First-principles data

V8N (space group P42/mnm); r2SCAN meta-GGA; bulk modulus: 214 GPa